Computed values

crystal  space group  theory  magnetic moment [μB/atom]
Sr₂Zn₂SnN₄  R-3m, rhombohedral  r2SCAN+rVV10  0.00